Simulation summary

HSE06+D3 gives a two-dimensional crystal of Sn2TeSe6 (space group C2/m) (1 monolayer) a calculated Eg (direct) of 1.804 eV. v2-sregTM predicts that cassiterite (tin dioxide) has a calculated Eg (direct) of 1.527 eV. When it is measured, the band gap is 3.5 eV (rutile). r²SCAN predicts that the (0 0 1) face of CaLaCuTe3 (space group P21/m) (9.6 Å thin film) has a calculated Eg (direct) of 1.030 eV. HSE06 predicts that the (1 1 0) face of CdSn3Se4 (space group P4/mmm) (8.8 Å thin film) has a calculated Eg (direct) of 0.571 eV.